{"formula": "Cd3Hg3Se2S4", "sg": "Cm", "xc": "HSE06", "calculated band gap [eV]": 1.01}
{"formula": "B2Ga2Al3As7", "sg": "R3m, rhombohedral", "xc": "PBEsol", "calculated band gap [eV]": 0.21}
{"formula": "Pb3MgGeTe5", "sg": "R3m, rhombohedral", "case": "lattice fixed to that of Pb3MgSnTe5", "xc": "HSE06", "calculated band gap [eV]": 1.13}
{"formula": "Mg2CdSe3", "sg": "Cc", "xc": "PBEsol", "calculated band gap [eV]": 1.80}
{"formula": "HfSn4Se10", "sg": "P-3m1, trigonal", "xc": "HSE06", "calculated band gap [eV]": 1.20}
{"formula": "ordered SiSe1.5S0.5", "sg": "P2_1, monoclinic", "xc": "HSE06+D3", "calculated band gap [eV]": 3.48}
{"formula": "Hf4CuGeC2", "sg": "P-6m2, hexagonal", "xc": "LDA", "calculated band gap [eV]": 0.00}
{"formula": "ordered Hg0.25Mg0.75Se", "sg": "Amm2, orthorhombic", "xc": "DD-RSH-CAM", "calculated band gap [eV]": 2.61}
{"formula": "CsRb3Tl2In2Te4", "sg": "Pm, monoclinic", "xc": "GW (G₀W₀@r2SCAN)", "calculated band gap [eV]": 1.90}
{"formula": "SrAg5", "sg": "P6/mmm, hexagonal", "xc": "HISS", "calculated band gap [eV]": 0.00}
{"formula": "Ca2SF2", "sg": "I4/mmm, tetragonal", "xc": "M05-2X", "calculated band gap [eV]": 7.05}
{"formula": "In2PbI6", "sg": "R3, rhombohedral", "xc": "r2SCAN+rVV10", "calculated band gap [eV]": 1.32}